DFT results

DFT (r2SCAN) run on Li2IrGa6As7 (space group C2), (101) surface (remark: on (101), C next to Ga, H to Ga and Ir) finished: E_a(CH4(g) dissociative adsorption, r2SCAN) = 1.71 eV, activation barrier E_a for CH4(ads) dissociation calculated with the r2SCAN functional = 1.83 eV, energy of the CH4 dissociation transition state with the r2SCAN functional = 1.71 eV, r2SCAN energy of CH4 fragments coadsorbed on neighboring sites = 0.47 eV